Simulation summary

Calculations on a (11-20)-oriented KBiSeTe surface [R3m] (10.9 Å film) with LDA yield a calculated Eg of 1.03 eV.
With HISS, we obtain for Co4PdAl5 [P4/mmm] a calculated Eg of 0.00 eV.
Calculations on a (100)-oriented CaMgSb2 surface [Pmmn] (6.5 Å film) with PBEsol yield a calculated Eg of 0.00 eV.
Calculations on the (10-10) surface of SrLaIn [P63/mmc] (9.7 Å film) with mBEEF yield a calculated Eg of 0.00 eV.
With HSE06, we obtain for SiSn [P-3m1] a calculated Eg of 0.90 eV.
Calculations on a (11-20)-oriented Au2SnSb2 surface [R-3m] (8.2 Å film) with MS-B86bl yield a calculated Eg of 0.00 eV.
With SCAN+rVV10, we obtain for a nanosheet of Hf2NbTe2 [I4/mmm] (1 layer) a calculated Eg of 0.00 eV.
Calculations on a (11-20)-oriented HgAsP surface [R3m] (20.3 Å film) with LDA (remark: doubtful: the cells may differ in a second way, such as a distortion that only some of them made, so their differences needn't come from the stated change) yield a calculated Eg of 0.00 eV.